With binary-encounter-Bethe (BEB) theory on Hartree-Fock orbitals with an ωB97M-V threshold, we obtain for gaseous GaCl3(SMe2) (name: trichloro(dimethyl sulfide)gallium) (remark: not checked against measurements) an electron-impact total ionization cross section (TICS) at 100 eV of 19.6 Å², an electron-impact total ionization cross section (TICS) at 200 eV of 15.5 Å², an electron-impact total ionization cross section (TICS) at 500 eV of 9.14 Å² and an electron-impact total ionization cross section (TICS) at 1000 eV of 5.59 Å².
With binary-encounter-Bethe (BEB) theory on Hartree-Fock orbitals with an ωB97M-V threshold, we obtain for gaseous Zn(CF3)2 (name: bis(trifluoromethyl)zinc) (remark: not checked against measurements) an electron-impact total ionization cross section (TICS) at 100 eV of 10.6 Å², an electron-impact total ionization cross section (TICS) at 200 eV of 10.2 Å², an electron-impact total ionization cross section (TICS) at 500 eV of 7.09 Å² and an electron-impact total ionization cross section (TICS) at 1000 eV of 4.64 Å².
Calculations on gaseous SiH2(OH)2 (name: dihydroxysilane) with binary-encounter-Bethe (BEB) theory on Hartree-Fock orbitals with an ωB97M-V threshold (remark: not checked against measurements) yield an electron-impact total ionization cross section (TICS) at 100 eV of 6.71 Å², an electron-impact total ionization cross section (TICS) at 200 eV of 5.57 Å², an electron-impact total ionization cross section (TICS) at 500 eV of 3.39 Å² and an electron-impact total ionization cross section (TICS) at 1000 eV of 2.08 Å².
Calculations on gaseous SnFBr (name: bromofluorotin) with binary-encounter-Bethe (BEB) theory on Hartree-Fock orbitals with an ωB97M-V threshold (remark: not checked against measurements) yield an electron-impact total ionization cross section (TICS) at 100 eV of 8.04 Å², an electron-impact total ionization cross section (TICS) at 200 eV of 6.24 Å², an electron-impact total ionization cross section (TICS) at 500 eV of 3.62 Å² and an electron-impact total ionization cross section (TICS) at 1000 eV of 2.18 Å².
Calculations on gaseous Si(SiH3)F3 (name: trifluoro(silyl)silane) with binary-encounter-Bethe (BEB) theory on Hartree-Fock orbitals with an ωB97M-V threshold (remark: not checked against measurements) yield an electron-impact total ionization cross section (TICS) at 100 eV of 8.58 Å², an electron-impact total ionization cross section (TICS) at 200 eV of 7.31 Å², an electron-impact total ionization cross section (TICS) at 500 eV of 4.57 Å² and an electron-impact total ionization cross section (TICS) at 1000 eV of 2.85 Å².
Calculations on gaseous BCl3(OH2) (name: aquatrichloroboron) with binary-encounter-Bethe (BEB) theory on Hartree-Fock orbitals with an ωB97M-V threshold (remark: not checked against measurements) yield an electron-impact total ionization cross section (TICS) at 100 eV of 12.8 Å², an electron-impact total ionization cross section (TICS) at 200 eV of 10.0 Å², an electron-impact total ionization cross section (TICS) at 500 eV of 5.85 Å² and an electron-impact total ionization cross section (TICS) at 1000 eV of 3.53 Å².
Calculations on gaseous AsHCl2 (name: dichloroarsine) with binary-encounter-Bethe (BEB) theory on Hartree-Fock orbitals with an ωB97M-V threshold (remark: not checked against measurements) yield an electron-impact total ionization cross section (TICS) at 100 eV of 9.61 Å², an electron-impact total ionization cross section (TICS) at 200 eV of 7.31 Å², an electron-impact total ionization cross section (TICS) at 500 eV of 4.14 Å² and an electron-impact total ionization cross section (TICS) at 1000 eV of 2.47 Å².
With binary-encounter-Bethe (BEB) theory on Hartree-Fock orbitals with an ωB97M-V threshold, we obtain for gaseous GaF2 (name: gallium difluoride) (remark: not checked against measurements) an electron-impact total ionization cross section (TICS) at 100 eV of 4.58 Å², an electron-impact total ionization cross section (TICS) at 200 eV of 4.28 Å², an electron-impact total ionization cross section (TICS) at 500 eV of 2.97 Å² and an electron-impact total ionization cross section (TICS) at 1000 eV of 1.96 Å².
With binary-encounter-Bethe (BEB) theory on Hartree-Fock orbitals with an ωB97M-V threshold, we obtain for gaseous GeMe2(OH)2 (name: dihydroxydimethylgermane) (remark: not checked against measurements) an electron-impact total ionization cross section (TICS) at 100 eV of 11.9 Å², an electron-impact total ionization cross section (TICS) at 200 eV of 9.66 Å², an electron-impact total ionization cross section (TICS) at 500 eV of 5.78 Å² and an electron-impact total ionization cross section (TICS) at 1000 eV of 3.53 Å².
With binary-encounter-Bethe (BEB) theory on Hartree-Fock orbitals with an ωB97M-V threshold, we obtain for gaseous TiMeCl3 (name: trichloro(methyl)titanium) (remark: not checked against measurements; Hartree-Fock's electronic state may differ from DFT's) an electron-impact total ionization cross section (TICS) at 100 eV of 14.6 Å², an electron-impact total ionization cross section (TICS) at 200 eV of 11.5 Å², an electron-impact total ionization cross section (TICS) at 500 eV of 6.71 Å² and an electron-impact total ionization cross section (TICS) at 1000 eV of 4.05 Å².
Calculations on gaseous SnOBr (name: bromooxotin) with binary-encounter-Bethe (BEB) theory on Hartree-Fock orbitals with an ωB97M-V threshold (remark: not checked against measurements) yield an electron-impact total ionization cross section (TICS) at 100 eV of 8.42 Å², an electron-impact total ionization cross section (TICS) at 200 eV of 6.44 Å², an electron-impact total ionization cross section (TICS) at 500 eV of 3.68 Å² and an electron-impact total ionization cross section (TICS) at 1000 eV of 2.20 Å².
Calculations on gaseous HfF4(C2H4) (name: (ethylene)tetrafluorohafnium) with binary-encounter-Bethe (BEB) theory on Hartree-Fock orbitals with an ωB97M-V threshold (remark: not checked against measurements; Hartree-Fock's electronic state may differ from DFT's) yield an electron-impact total ionization cross section (TICS) at 100 eV of 11.2 Å², an electron-impact total ionization cross section (TICS) at 200 eV of 10.0 Å², an electron-impact total ionization cross section (TICS) at 500 eV of 6.48 Å² and an electron-impact total ionization cross section (TICS) at 1000 eV of 4.09 Å².
With binary-encounter-Bethe (BEB) theory on Hartree-Fock orbitals with an ωB97M-V threshold, we obtain for gaseous AsH2(OH) (name: hydroxyarsine) (remark: not checked against measurements) an electron-impact total ionization cross section (TICS) at 100 eV of 5.89 Å², an electron-impact total ionization cross section (TICS) at 200 eV of 4.65 Å², an electron-impact total ionization cross section (TICS) at 500 eV of 2.72 Å² and an electron-impact total ionization cross section (TICS) at 1000 eV of 1.64 Å².
With binary-encounter-Bethe (BEB) theory on Hartree-Fock orbitals with an ωB97M-V threshold, we obtain for gaseous C2H3Cl (name: chloroethylene) (remark: not checked against measurements) an electron-impact total ionization cross section (TICS) at 100 eV of 7.55 Å², an electron-impact total ionization cross section (TICS) at 200 eV of 5.92 Å², an electron-impact total ionization cross section (TICS) at 500 eV of 3.44 Å² and an electron-impact total ionization cross section (TICS) at 1000 eV of 2.07 Å².
Calculations on gaseous SbCl2(NCO) (name: dichloro(isocyanato)antimony) with binary-encounter-Bethe (BEB) theory on Hartree-Fock orbitals with an ωB97M-V threshold (remark: not checked against measurements) yield an electron-impact total ionization cross section (TICS) at 100 eV of 13.1 Å², an electron-impact total ionization cross section (TICS) at 200 eV of 10.4 Å², an electron-impact total ionization cross section (TICS) at 500 eV of 6.12 Å² and an electron-impact total ionization cross section (TICS) at 1000 eV of 3.71 Å².
With binary-encounter-Bethe (BEB) theory on Hartree-Fock orbitals with an ωB97M-V threshold, we obtain for gaseous c-C4F6 (name: hexafluorocyclobutene) (remark: not checked against measurements) an electron-impact total ionization cross section (TICS) at 100 eV of 10.6 Å², an electron-impact total ionization cross section (TICS) at 200 eV of 9.98 Å², an electron-impact total ionization cross section (TICS) at 500 eV of 6.70 Å² and an electron-impact total ionization cross section (TICS) at 1000 eV of 4.29 Å².
Calculations on gaseous POCl2 (name: dichlorooxophosphorus) with binary-encounter-Bethe (BEB) theory on Hartree-Fock orbitals with an ωB97M-V threshold (remark: not checked against measurements) yield an electron-impact total ionization cross section (TICS) at 100 eV of 9.34 Å², an electron-impact total ionization cross section (TICS) at 200 eV of 7.51 Å², an electron-impact total ionization cross section (TICS) at 500 eV of 4.43 Å² and an electron-impact total ionization cross section (TICS) at 1000 eV of 2.69 Å².
With binary-encounter-Bethe (BEB) theory on Hartree-Fock orbitals with an ωB97M-V threshold, we obtain for gaseous TaCl4(NH2) (name: amidotetrachlorotantalum) (remark: not checked against measurements; Hartree-Fock's electronic state may differ from DFT's) an electron-impact total ionization cross section (TICS) at 100 eV of 17.4 Å², an electron-impact total ionization cross section (TICS) at 200 eV of 13.7 Å², an electron-impact total ionization cross section (TICS) at 500 eV of 7.99 Å² and an electron-impact total ionization cross section (TICS) at 1000 eV of 4.83 Å².
Calculations on gaseous HfCl4(thf) (name: tetrachloro(tetrahydrofuran)hafnium) with binary-encounter-Bethe (BEB) theory on Hartree-Fock orbitals with an ωB97M-V threshold (remark: not checked against measurements; Hartree-Fock's electronic state may differ from DFT's) yield an electron-impact total ionization cross section (TICS) at 100 eV of 25.5 Å², an electron-impact total ionization cross section (TICS) at 200 eV of 20.3 Å², an electron-impact total ionization cross section (TICS) at 500 eV of 11.9 Å² and an electron-impact total ionization cross section (TICS) at 1000 eV of 7.22 Å².
Calculations on gaseous GaH(OH)2 (name: hydridodihydroxogallium) with binary-encounter-Bethe (BEB) theory on Hartree-Fock orbitals with an ωB97M-V threshold (remark: not checked against measurements) yield an electron-impact total ionization cross section (TICS) at 100 eV of 6.61 Å², an electron-impact total ionization cross section (TICS) at 200 eV of 5.76 Å², an electron-impact total ionization cross section (TICS) at 500 eV of 3.75 Å² and an electron-impact total ionization cross section (TICS) at 1000 eV of 2.41 Å².
Calculations on gaseous Ga(O2CH)3 (name: tris(formato)gallium) with binary-encounter-Bethe (BEB) theory on Hartree-Fock orbitals with an ωB97M-V threshold (remark: not checked against measurements) yield an electron-impact total ionization cross section (TICS) at 100 eV of 15.1 Å², an electron-impact total ionization cross section (TICS) at 200 eV of 13.3 Å², an electron-impact total ionization cross section (TICS) at 500 eV of 8.64 Å² and an electron-impact total ionization cross section (TICS) at 1000 eV of 5.48 Å².
Calculations on gaseous SbOBr2 (name: dibromooxoantimony) with binary-encounter-Bethe (BEB) theory on Hartree-Fock orbitals with an ωB97M-V threshold (remark: not checked against measurements; its ionization threshold is unsure) yield an electron-impact total ionization cross section (TICS) at 100 eV of 11.9 Å², an electron-impact total ionization cross section (TICS) at 200 eV of 9.07 Å², an electron-impact total ionization cross section (TICS) at 500 eV of 5.17 Å² and an electron-impact total ionization cross section (TICS) at 1000 eV of 3.10 Å².
With binary-encounter-Bethe (BEB) theory on Hartree-Fock orbitals with an ωB97M-V threshold, we obtain for gaseous WOCl4(AsH3) (name: (arsine)tetrachlorooxotungsten) (remark: not checked against measurements; Hartree-Fock's electronic state may differ from DFT's) an electron-impact total ionization cross section (TICS) at 100 eV of 20.5 Å², an electron-impact total ionization cross section (TICS) at 200 eV of 16.2 Å², an electron-impact total ionization cross section (TICS) at 500 eV of 9.42 Å² and an electron-impact total ionization cross section (TICS) at 1000 eV of 5.69 Å².
Calculations on gaseous CuO2 (name: copper dioxide) with binary-encounter-Bethe (BEB) theory on Hartree-Fock orbitals with an ωB97M-V threshold (remark: not checked against measurements; its ionization threshold is unsure; Hartree-Fock's electronic state may differ from DFT's; a ground state's spin is unsure) yield an electron-impact total ionization cross section (TICS) at 100 eV of 5.41 Å², an electron-impact total ionization cross section (TICS) at 200 eV of 4.97 Å², an electron-impact total ionization cross section (TICS) at 500 eV of 3.39 Å² and an electron-impact total ionization cross section (TICS) at 1000 eV of 2.22 Å².